crystal & symmetry & theory & remark & result \\
\hline
Amm2 BaTiO3(010) on I4/mmm Na2HgO2(001) & - & r2SCAN+rVV10 with HSE06 band edges & - & band offset VBM(BaTiO$_{3}$) − VBM(Na$_{2}$HgO$_{2}$) -1.30 eV; band offset CBM(BaTiO$_{3}$) − CBM(Na$_{2}$HgO$_{2}$) -0.578 eV \\
Fm-3m KCl(110) on Fm-3m K2Se(110) & - & r2SCAN+rVV10 with HSE06 band edges & - & band offset VBM(KCl) − VBM(K$_{2}$Se) -2.51 eV; band offset CBM(KCl) − CBM(K$_{2}$Se) 1.12 eV \\
Fm-3m Rb2O(111) on I4/mmm Na2HgO2(001), fit 3 & - & r2SCAN+rVV10 & - & work of separation 0.230 J/m2; shortest film–substrate distance 3.01 Å; interfacial dipole energy -0.313 eV \\
hexagonal ZrB$_{2}$(10$\bar{1}$1) deposited on monoclinic HfO$_{2}$(11$\bar{1}$) & - & r2SCAN+rVV10 & - & shortest film–substrate distance 1.47 Å; interfacial dipole energy -0.0573 eV \\
hexagonal Al$_{4}$Hf$_{5}$ & P6$_{3}$/mcm, no. 193 & r²SCAN & - & V/N 19.1 Å^3/atom \\
tetragonal In$_{2}$RhRu$_{2}$Hf & P4/mmm, no. 123 & r²SCAN & - & net magnetic moment μ 0.00 μB/atom \\
Fd-3m ZrMo2(100) on P21/c La2Si2O7(011) & - & r2SCAN+rVV10 with HSE06 band edges & this method failed a lab check: a barrier's change between two metals on one substrate & Φ$_{Bn}$ 2.80 eV; Φ$_{Bp}$ 4.15 eV \\
Pm-3m KMgF3(100) on P63/mmc MoS2(0001) & - & r2SCAN+rVV10 & - & work of separation 0.357 J/m2; shortest film–substrate distance 2.88 Å; interfacial dipole energy 0.295 eV \\
hexagonal Co(0001) deposited on hexagonal WN(0001), coincidence cell 2 & - & r2SCAN+rVV10 & - & work of separation 5.73 J/m2; shortest film–substrate distance 2.35 Å; contact potential difference -0.290 eV \\
orthorhombic Pd$_{7}$Se$_{4}$(100) on an orthorhombic AlGaN$_{2}$(100) [wurtzite (11-20)] substrate & - & r2SCAN+rVV10 with HSE06 band edges & this method failed a lab check: a barrier's change between two metals on one substrate & Φ$_{Bn}$ 2.37 eV; Φ$_{Bp}$ 2.02 eV \\
monoclinic Cd$_{9}$O$_{2}$S$_{7}$ & P2$_{1}$, no. 4 & derived from HSE06 and from an estimate of the branch point (r2SCAN+rVV10) & - & shifted charge neutrality level (CNL) relative to the CBM 0.02 eV \\
Pm-3m HfRu(110) on R-3c InF3(01-12) & - & r2SCAN+rVV10 & this method failed a lab check: work of separation & work of separation 2.10 J/m2 \\
orthorhombic CaTiO$_{3}$(010) deposited on tetragonal Sr$_{2}$TiO$_{4}$(001) & - & r2SCAN+rVV10 & - & work of separation 2.87 J/m2; shortest film–substrate distance 1.97 Å; interfacial dipole energy 2.81 eV \\
trigonal HfTe$_{2}$(0001) deposited on zinc-blende BeTe(110) & - & r2SCAN+rVV10 & this method failed a lab check: work of separation & work of separation 0.195 J/m2 \\
hexagonal Zr(0001) on a hexagonal BN(0001) substrate & - & r2SCAN+rVV10 with HSE06 band edges & this method failed a lab check: a barrier's change between two metals on one substrate & Φ$_{Bn}$ 1.96 eV; Φ$_{Bp}$ 3.56 eV \\
F-43m AlAs(110) on P-3m1 Cs2PtC2(10-10) & - & r2SCAN+rVV10 with HSE06 band edges & - & band offset VBM(AlAs) − VBM(Cs$_{2}$PtC$_{2}$) -1.33 eV; band offset CBM(AlAs) − CBM(Cs$_{2}$PtC$_{2}$) -0.864 eV \\